Calculated properties

Measurements on Ti4SiC3 (P63/mmc) find a density of 4.59 g/cm³ (theoretical density from lattice parameters) and a = 3.07, c = 22.6 Å. Ti4SiC3 MAX phase was studied in r2SCAN, where its density equals 4.580 g/cm³, its mean distance to the nearest neighbour equals 2.185 Å, its lattice constant a equals 3.075 Å, its lattice constant c equals 22.63 Å and its mean distance from the Si site to its 12 nearest neighbours equals 2.885 Å. Ta4Al2CN (P-31m) was studied in r2SCAN, where its density equals 11.91 g/cm³, its mean distance to the nearest neighbour equals 2.345 Å, its lattice constant a equals 5.234 Å and its lattice constant c equals 14.18 Å.